Formula & Symmetry & Case & Theory & Remark & Result & experiment \\
\hline
Ni$_5$Cu$_2$Au$_2$ & Immm & -2% biaxial strain in the (001) plane & DFT-PBEsol & - & net magnetic moment μ 0.19 μB per atom & - \\
ordered VNbS$_{2.5}$Se$_{1.5}$ & Pm & spins ferromagnetic & rev-vdW-DF2 & - & cell length a 5.766 angstrom; b-axis length 3.322 angstrom; lattice parameter c 11.94 angstrom; crystallographic density D$_x$ 4.974 g/cm^3; average nearest-neighbor distance 2.424 angstrom; β angle of the conventional unit cell 90.41 deg & - \\
Fe$_3$Al$_2$Ga & P$\bar{3}$m1 & - & PET-OMat-S (machine-learned potential) & - & minimum optical phonon frequency ω$_{min}$ at the Γ point (imaginary modes negative) 118.6 cm-1 & - \\
Pt$_4$CoAl$_5$ & P4/mmm & - & DFT-PBEsol & - & net magnetic moment μ 0.05 μB per atom & - \\
CsSnS$_3$ & P$\bar{1}$ & - & PBE0 & - & computed bandgap 3.55 eV & band gap 2.44 eV (triclinic) \\
monoclinic AgCNS & - & +3% uniaxial strain along [100], other dimensions held & DFT-r2SCAN & - & hole effective mass m$_h$* harmonically averaged over directions 1.383 mₑ; strain energy 1.091 meV atom⁻¹; applied uniaxial stress (σ > 0 for tension) 0.903 GPa & - \\
Cs6BiSbSe6 & R3m & - & DFT-HSE06 & doubtful: it includes the strain energy of another functional's geometry & E$_{form}$ -1.01 eV/atom & - \\
Ti$_2$ZrSe$_5$Te & P3m1 & - & rev-vdW-DF2 & - & density of states within about 0.2 eV of the Fermi energy 0.308 states/eV per atom & - \\
Sn$_3$PbO$_8$ & Pm & - & DFT-HSE06 & - & computed direct gap E$_g$,dir 2.013 eV; median ħω of optical transitions 9.145 eV & - \\
BaVSbO$_6$ & P312 & on the lattice of BaTaSbO6 & DFT-HSE06 & - & photon energy at which the absorption coefficient reaches 10 μm⁻¹ 3.597 eV; R(589 nm) 13.54 %; refractive index at 589 nm 2.165; imaginary part of the refractive index at 589 nm 0.000; refractive index at 193 nm 2.327; imaginary part of the refractive index at 193 nm 0.950 & - \\
SnReS4 & P3m1 & - & DFT (LDA) & - & density of states within about 0.2 eV of the Fermi energy 0.355 states/eV per atom & - \\
MgHf2Pt4Zn & R-3m & - & r2SCAN+SOC & - & atomic volume 16.6 Å³ per atom & - \\
CoNi4Cu3 & P2/m & +1% biaxial strain in the (001) plane & HISS & doubtful & atomic volume 12.2 Å³ per atom & - \\
RhCo$_3$Ni$_2$ & Amm2 & - & DFT-r2SCAN & - & atomic volume 11.3 Å³ per atom & - \\
hexagonal-diamond Ge & P6$_3$/mmc & +4.5% biaxial strain in the (11-20) plane & DFT-r2SCAN & - & strain component in the direction normal to (11$\bar{2}$0) -1.299 % & - \\
ScRhSnAl$_4$ & P4/mmm & - & DFT (LDA) & - & atomic volume 17.2 Å³ per atom & - \\
Cd3Pb2Se4Te & R3m & - & optB88-vdW & - & atomic volume 35.4 Å³ per atom & - \\
SrLiSb & P6$_3$/mmc & - & WC & - & bulk modulus B$_0$ 37 GPa & - \\
NdIr$_2$Cd & Pmma & - & WC & - & density of states within about 0.2 eV of the Fermi energy 6.189 states/eV per atom & - \\
Mn$_8$N & Fm$\bar{3}$m & - & DFT-PBEsol & doubtful & net magnetic moment μ 0.03 μB per atom & - \\
GeSi$_3$C$_3$Sn & P3m1 & -1% uniaxial strain along [0001] & DFT-r2SCAN & - & mean lateral strain ε$_{lat}$ 0.175 % & - \\
PdSnSe$_4$ & C2/m & started as P-1 & rev-vdW-DF2 & - & E$_{form}$ -0.29 eV/atom & - \\
Al$_7$P$_6$Sb & Cm & at 0.5 GPa & DFT-r2SCAN & - & atomic volume 21.5 Å³ per atom & - \\
HfSi$_3$C$_4$ & P$\bar{4}$3m & Imm2 order with 50% unlike pairs & r2SCAN+rVV10 & - & electron band mass 0.38 mₑ & - \\
Cu$_2$CrGaO$_4$ & P$\bar{3}$m1 & spins parallel & DFT (LDA) & - & atomic volume 10.5 Å³ per atom & - \\
KCdCrBr$_6$ & P312 & +0.5% biaxial strain in the (0001) plane & SCAN & - & net magnetic moment μ 0.33 μB per atom & - \\
Pd5NiGe4 & Pm & +1.5% uniaxial strain along [100] & DFT-HSE06 & - & density of states within about 0.2 eV of the Fermi energy 0.154 states/eV per atom; strain energy 1.182 meV atom⁻¹; applied uniaxial stress (σ > 0 for tension) 1.599 GPa & - \\
PdAu$_6$Ga & I4/mmm & - & PET-OMat-S (machine-learned potential) & - & bulk modulus B$_0$ 130 GPa & - \\
ordered Ga$_{0.75}$Al$_{0.25}$Se$_{0.75}$S$_{0.25}$ & P3m1 & at 1.5 GPa & r2SCAN+D3(BJ) & - & atomic volume 22.8 Å³ per atom & - \\
Zr2CoPtSi2 & C2/m & - & DFT-HSE06 & - & E$_{form}$ -0.96 eV/atom & - \\
FeGe$_2$ & I4/mcm & +3% uniaxial strain along [100] & BEEF-vdW & - & net magnetic moment μ 0.45 μB per atom & - \\
YCoIr$_4$ & Cmmm & at 5 GPa & PET-OMat-S (machine-learned potential) & - & atomic volume 16.2 Å³ per atom & - \\